{"formula": "Si₂N₂O", "case": "nitrogen recoil atom, sinoite-type, c < b < a setting, 3-coordinated by Si, 200-atom cell, T = 0 K, PKA direction ~3° from [010], 26° from the closest bond direction, passing 0.6 Å from the N atom 2.8 Å ahead, one run, E_PKA = 27.1 eV", "xc": "r²SCAN molecular dynamics", "closest O-Si approach in the cell [Å]": 1.50, "closest Si-Si approach in the cell [Å]": 2.26}